Calculated properties

Within HSE06 hybrid DFT, BaAl4Se7 [Pmn21] is found to have a calculated VBM–CBM gap of 3.28 eV. NbPd4Ti [Pmmm] was studied in r2SCAN meta-GGA, where its wavelength of the reflectance dip equals 570 nm and its R_min at the reflectivity dip equals 49 %. P2S6Te [R3] was studied in r²SCAN+rVV10, where its me* (DOS) equals 6.9 mₑ, its effective density of states for electrons at T = 300 K equals 4.5e+20 per cm³, its CB1–CB2 separation equals 0.37 eV, its hole effective mass equals 1.6 mₑ, its density of states effective mass of holes equals 3.1 mₑ and its 300 K effective density of valence-band states NV equals 1.4e+20 per cm³. NiTaTe2 [Pmna] was studied in r²SCAN+rVV10, where its (ρλ)_max (worst transport axis) equals 92.0 ×10⁻¹⁶ Ω m². Cr2K2MnTe6 [C2/m] was studied in r²SCAN+rVV10, where its per-atom electron population of the occupied Te(5s) states equals 1.8, its occupied Te 5s band center relative to the Fermi level equals -11.22 eV, its per-atom electron population of the occupied Te(5p) states equals 4.6 and its occupied Te 5p band center relative to the Fermi level equals -2.79 eV. Within r2SCAN meta-GGA, Hf3TaC2As2 [P3m1] is found to have a bulk modulus of 194 GPa. Within r²SCAN+rVV10, NiPt3Te8 [C2/m] is found to have a DOS at EF of 0.36 per eV per atom. AgPd8Zn2 [C2/m] was studied in r2SCAN meta-GGA, where its optical reflectivity R at 450 nm equals 56 %, its optical reflectivity R at 550 nm equals 62 %, its optical reflectivity R at 633 nm equals 65 % and its optical reflectivity R at 650 nm equals 65 %. LaTi2Al20 [Fd-3m] was studied in r2SCAN meta-GGA, where its shear modulus equals 68.2 GPa, its Young's modulus equals 164 GPa, its Poisson's coefficient ν equals 0.20, its crystal density equals 3.27 g/cm3, its inverse volume compressibility equals 92.6 GPa and its elastic anisotropy index Aᵁ equals 0.07. IrMgY [Pnma] was studied in r2SCAN meta-GGA, where its ΔHf equals -0.71 eV per atom. Within r2SCAN meta-GGA, InPt6Sn [P4/mmm] is found to have an average QTAIM atomic volume of Pt of 17.3 Å³, an average QTAIM atomic volume of In of 12.8 Å³ and an average QTAIM atomic volume of Sn of 13.4 Å³. Within r2SCAN meta-GGA, Ir3LuO12Ra4 [R-3m] is found to have a ΔHf of -2.19 eV per atom. Within r2SCAN meta-GGA, Cd2OSe [Pnma] is found to have an optical reflectivity R at 450 nm of 24 %, an optical reflectivity R at 550 nm of 23 %, an optical reflectivity R at 633 nm of 23 % and an optical reflectivity R at 650 nm of 22 %. CoIn5Y [P4/mmm] was studied in r2SCAN meta-GGA, where its principal component of the electric field gradient at the yttrium site equals 0.20 ×10²¹ V/m² and its EFG asymmetry parameter η at the Y site equals 0.00. BaAl2Br8 [P2/c] was studied in r²SCAN+rVV10 shifted to the HSE06 gap, where its refractive index n (λ → ∞) equals 1.75, its ε∞ equals 3.08, its index of refraction n for 589 nm light equals 1.79, its long-wavelength refractive-index anisotropy equals 0.005, its birefringence at a wavelength of 589 nm equals 0.006 and its νd equals 36. Within r²SCAN shifted to the HSE06 gap, CaCuTeF [P4/nmm] is found to have a calculated onset energy in excess of the band gap Eg of 0.06 eV, an absorption threshold for vertical transitions at α = 10 μm⁻¹ of 3.24 eV, an α_direct at λ = 589 nm of 0.00 per μm and a photovoltaic efficiency limit of a 0.5 μm film from direct optical transitions of 7.0 %. AsCuKO4 [I-4] was studied in r²SCAN+U, where its magnetic polarization J equals 0.10 T. KNaO7S2 [P-1] was studied in r2SCAN meta-GGA, where its me* equals 0.59 mₑ. Within r²SCAN+rVV10, Br5ClPd2 [Amm2] is found to have a calculated VBM–CBM gap of 0.00 eV. Cu7K3RaS6 [C2/m] was studied in r2SCAN meta-GGA, where its average net Bader charge per K atom equals 0.81 e, its average net Bader charge per Ra atom equals 1.52 e, its average net Bader charge per Cu atom equals 0.35 e and its average net Bader charge per S atom equals -1.06 e. C2TcU [Pnma] was studied in r2SCAN meta-GGA, where its bulk modulus equals 258 GPa. Within r²SCAN+rVV10, Eu(NH3)2Br2 [C2/m] is found to have a modulus of the nitrogen nuclear quadrupole coupling e²Qq/h of 3.51 MHz, a highest NQR transition frequency for N of 2.66 MHz, a principal component of the electric field gradient at the bromine site of -4.58 ×10²¹ V/m², an EFG asymmetry parameter η at the Br site of 0.39, a modulus of the bromine nuclear quadrupole coupling e²Qq/h of 34.2 MHz and a highest NQR transition frequency for Br of 17.5 MHz. Cl2CsN2O6 [P-1] was studied in r2SCAN meta-GGA, where its Cl magnetic moment equals 0.04 μ_B. Within r2SCAN meta-GGA, Ir3Si5U2 [Ibam] is found to have an average net Bader charge per U atom of 1.65 e, an average net Bader charge per Ir atom of -1.92 e and an average net Bader charge per Si atom of 0.49 e.